Computed values

| Compound | Space group | Functional | Result |
|---|---|---|---|
| trigonal Hg3Ti9CN2 | #164 | DFT (PBEsol) | calculated energy band gap 0.0 eV |
| GaAl3P2As2 | Amm2 | GFN1-xTB (tight binding) | V/N 22 A^3/atom |